Simulation summary

r²SCAN run on triclinic Li2MgMo6Se8 in P1, no. 1 finished: shear modulus G = 29 GPa, Young modulus = 74 GPa
r2SCAN+U run on cubic TiV2O7 in Pa-3, no. 205 finished: shear modulus G = 38 GPa, Young modulus = 96 GPa